First-principles data

Calculations on orthorhombic MnFePtNi (No. 47) (+1.5% [100] uniaxial strain) with PBE yield a V/N of 13 A^3/atom.
Calculations on orthorhombic CsCu₂Br₃ (No. 63) (biaxial ε∥ = -3.6%, (001) plane) with PBE+D3 (remark: doubtful: it relaxed to a cell whose proportions differ from the given one's by over 8%) yield a strain energy of -1.942 meV/atom and a mean biaxial stress (tension positive) of 0.120 GPa.